At the DFT-r2SCAN level, a Ga atom (bonded to 4 O at 1.81 to 1.90 Å) in low-density non-crystalline InGaZnO4 (mass density 5.24 g/cm³) (defect-free quenched configuration #1) (remark: such values missed their lab check; a learned potential made the glass) shows a ⁷¹Ga QCC (C_Q) of 29.1 MHz and a η (EFG) of 0.31.